Computed values

Within transition-state theory on optB88-vdW//r2SCAN+rVV10, tricarbonyl(trimethylenemethane)ruthenium adsorbed on a full inhibitor layer of CF3COOH (bound by CF3COOH + OH* → C2O2F3* + H2O; 3.4 per nm²) on non-crystalline SiO₂ with 4.1 surface OH groups per square nanometer (1.45 nm² cell) (remark: not checked against measurements; one patch of a glass that a learned potential made; the slab has a lower form; with estimated vibrations) is found to have an Arrhenius Ea for molecular desorption at 250 °C of 0.66 eV, a log10 of the molecular desorption rate constant in s⁻¹ at 150 °C of 9.7, a log10 of the molecular desorption rate constant in s⁻¹ at 250 °C of 11.2 and a log10 of the molecular desorption rate constant in s⁻¹ at 350 °C of 12.2. Mo(CO)6 adsorbed on a full inhibitor layer of butyltrihydroxysilane (bound by Si(nBu)(OH)3 + NH2* → SiC4H11O3* + NH3; 3.4 per nm²), less one molecule per cell, on a-Si₃N₄ with an areal density of 4.3 per nm² for NH₂ and 4.3 per nm² for NH (1.16 nm² cell) was studied in transition-state theory on r2SCAN+rVV10 (remark: not checked against measurements; one patch of a glass that a learned potential made; the reference layer relaxed to a lower form; the slab has a lower form; with estimated vibrations), where its Arrhenius Ea for molecular desorption at 250 °C equals 0.71 eV, its log10 of the attempt frequency for molecular desorption in s⁻¹ at 250 °C equals 16.4, its log10 of the molecular desorption rate constant in s⁻¹ at 150 °C equals 8.0, its log10 of the molecular desorption rate constant in s⁻¹ at 250 °C equals 9.6 and its log10 of the molecular desorption rate constant in s⁻¹ at 350 °C equals 10.7. Mo(CO)6 adsorbed on a full inhibitor layer of CF3COOH (bound by CF3COOH → C2OF3* + O* + ½ H2; 3.4 per nm²), less one molecule per cell, on clean W(110) surface (1.48 nm² cell) was studied in transition-state theory on r2SCAN+rVV10 (remark: not checked against measurements; the adsorbed precursor has a lower state, perhaps behind a barrier; with estimated vibrations), where its Arrhenius Ea for molecular desorption at 250 °C equals 1.50 eV, its log10 of the attempt frequency for molecular desorption in s⁻¹ at 250 °C equals 19.5, its log10 of the molecular desorption rate constant in s⁻¹ at 150 °C equals 1.6, its log10 of the molecular desorption rate constant in s⁻¹ at 250 °C equals 5.1 and its log10 of the molecular desorption rate constant in s⁻¹ at 350 °C equals 7.4.